Calculated properties

Formula & Space group & System & Theory & Remark & Result \\
\hline
Ge$_3$S$_2$Se$_2$Sn & R3m, no. 160 & neutral Sn-on-Ge antisite defect (site 3 of 3), calculated in a cell of 32 atoms & DFT (PBEsol) & - & mean outward shift of the defect site's first shell of neighbours 0.087 Å; largest shift of a host atom 0.114 Å \\
MgSc3S & Pm-3m & Fe substituting for Mg, 1 in 8 & HSE06 hybrid DFT & - & substitution energy 1.0 eV \\
Al$_6$Ge$_5$ & R-3c, no. 167 & Al-site Cl, 1/24 substitution & HSE06 hybrid DFT & - & computed widest gap near the Fermi level 0.377 eV; computed gap between filled and empty levels 0.377 eV \\
Al$_3$AsGa$_3$P$_5$ & P2, no. 3 & Al-site Ge (next to 1 As and 3 P), 1/6 substitution & DFT (PBEsol) & - & substitution energy 1.7 eV \\
Sb2OS2 & Cmc21 & - & GW (G0W0@r2SCAN) & - & computed band gap 1.1 eV \\
Te$_6$Ti$_3$V & R-3, no. 148 & - & r2SCAN meta-GGA & - & lattice constant a 6.760 Å; lattice constant c 19.55 Å \\
Ba$_2$BiNSr & P4/mmm, no. 123 & - & HSEsol & - & computed gap between filled and empty levels 0.217 eV \\
InMo$_5$V$_6$ & Immm, no. 71 & - & HSE06 hybrid DFT & - & formation energy -0.1 eV/atom \\
Hf2CoSn & P21/m & - & SevenNet-0 (machine-learned potential) & doubtful: it relaxed to a cell whose proportions differ from the given one's by over 8% & shear modulus (Hill average) 18.57 GPa; Young's modulus (Hill average) 52.41 GPa; Poisson's ratio (Hill average) 0.411; longitudinal speed of sound in a polycrystal 3.323 km/s; transverse speed of sound in a polycrystal 1.291 km/s; elastic Debye temperature 160.8 K \\
MoOBr4 & I4 & neutral O vacancy, 30-atom cell, from the pure elements & rVV10 & - & formation energy 3.2 eV \\
N$_4$Sc$_4$Ti & I4/m, no. 87 & - & PET-OMat-S (machine-learned potential) & - & volume 12 Å³/atom \\
Ir$_2$Ni$_3$Pt$_2$ & C2/m, no. 12 & - & r2SCAN meta-GGA & - & volume 13 Å³/atom \\
Ga$_3$RuZr$_2$ & P6$_3$/mmc, no. 194 & (10-10) face, slab thickness = 9.0 Å & vdW-DF3-opt2 & doubtful: it includes the strain energy of another functional's geometry & surface energy 1.7 J/m2 \\
CrB-type GaSc & - & (100) face, slab thickness = 4.0 Å & PET-MAD-S 1.6 (machine-learned potential) & - & surface energy 1.6 J/m2 \\
GaGeNaS$_4$ & I-4, no. 82 & Ge-site Si, 1/4 substitution & DFT (PBEsol) & - & computed widest gap near the Fermi level 2.813 eV; computed gap between filled and empty levels 2.813 eV \\
Rb2AgTaS4 & Fddd & (010) surface, 10.1 Å film & HSE06 hybrid DFT & - & computed smallest direct gap 2.740 eV \\
Co$_2$PdPt & P-1, no. 2 & - & DFT (PBEsol) & - & computed band gap 0.0 eV \\
BaIn$_3$Pt & P4/nmm, no. 129 & (100) face, slab thickness = 4.8 Å & r2SCAN meta-GGA & - & mean distance to the nearest neighbour 2.894 Å; distance between the film's outermost nuclei 3.443 Å; shortest distance between two atoms 2.689 Å \\
ordered La$_4$Si$_{0.5}$Ge$_{2.5}$ & I-4, no. 82 & neutral H interstitial defect, calculated in a cell of 28 atoms & r2SCAN meta-GGA & doubtful: the average over energy may be far from the value at the Fermi level itself, and can even change the other way & density of states within about 0.4 eV of the Fermi level 0.522 states/eV per atom \\
ordered Rb$_{0.8}$K$_{0.2}$I & Immm, no. 71 & neutral vacant I site (site 1 of 3), relative to the pure elements, supercell of 30 atoms & r2SCAN+rVV10 & doubtful: it includes the strain energy of another functional's geometry & formation energy 4.2 eV \\
ordered Cd$_{0.5}$Zn$_{0.5}$O & P-4m2, no. 115 & neutral Cd-on-Zn antisite defect, relative to the pure elements, supercell of 32 atoms & DFT-LDA & doubtful: it includes the strain energy of another functional's geometry & formation energy 0.7 eV \\
AuCdKS$_2$ & P2/c, no. 13 & (010) face, slab thickness = 16.0 Å & DFT (PBEsol) & - & surface energy 0.5 J/m2 \\
Co2Ni2Cu & P-3m1 & - & PET-OMat-S (machine-learned potential) & - & formation energy 0.0 eV/atom \\
Ba4PdCuZn2 & P-6m2 & Mg substituting for Zn (next to 3 Pd), 1 in 8 & r2SCAN+rVV10 & - & density of states within about 0.4 eV of the Fermi level 0.849 states/eV per atom \\
Ba$_2$InPd$_3$ & R-3m, no. 166 & neutral Pd-on-In antisite defect, calculated in a cell of 24 atoms & DFT-LDA & - & density of states within about 0.4 eV of the Fermi level 0.439 states/eV per atom \\
At$_2$Sn & P6$_3$mc, no. 186 & 2D form, 1-layer-thick film & rVV10 & - & ionization potential 5.6 eV \\
AgBiSe$_3$Sr & P2$_1$/m, no. 11 & Bi-site Sn, 1/4 substitution & DFT (PBEsol) & doubtful & substitution energy 0.4 eV \\
Mo$_6$Ta$_2$Ti & P-31m, no. 162 & - & DFT-LDA & - & density of states within about 0.4 eV of the Fermi level 0.720 states/eV per atom \\
Ge$_2$MnZr & P4/nmm, no. 129 & (101) face, slab thickness = 10.4 Å & HISS & - & density of states within about 0.2 eV of the Fermi level 0.306 states/eV per atom; spin polarisation near the Fermi level 23.63 %; largest spin moment on one atom 4.320 μB \\
CsScS2 & R3m & (11-20) surface, 13.4 Å film & HISS & - & electron affinity 1.3 eV \\
CuRe2Co3Si3 & Amm2 & - & MACE-MPA-0 (machine-learned potential) & doubtful: it relaxed to a cell whose proportions differ from the given one's by over 8% & bulk modulus 222 GPa \\
ε-Al$_8$Fe$_5$ & - & Al-site Sn (11-fold site), 1/16 substitution & DFT (PBEsol) & - & substitution energy 1.3 eV \\